First-principles data

the gas-phase ion-pair formation e⁻ + MoCp2(OH) → MoCp2⁺ + OH⁻ + e⁻ was studied in B2GP-PLYP-D3(BJ)//ωB97X-D3(BJ) (remark: not checked against measurements), where its 0 K thermochemical threshold energy equals 7.39 eV.
Within CCSD(T)//ωB97X-D3(BJ), the gas-phase dissociative electron attachment e⁻ + FNO → NF + O⁻ (remark: not checked against measurements) is found to have a 0 K thermochemical threshold energy of 4.34 eV.